Calculated properties

With SOGGA, we obtain for SrP₆ (No. 70) (pressurized to 2 GPa) a volume per atom of 18.5 Å³ per atom.
Calculations on CrCo₅ (No. 38) with MACE-MPA-0 (machine-learned potential) yield a volume per atom of 10.8 Å³ per atom.
With mBEEF, we obtain for BaB₂HfO₆ (No. 148) an electron band mass of 1.21 m0.
With BLYP, we obtain for MnTiF6 (R-3) a maximum site-projected spin moment of 4.475 Bohr magnetons.